Computed values

compound & space group & method & theoretical Eg^dir [eV] \\
\hline
LaVO3 & Imma & r2SCAN+U & 1.24 \\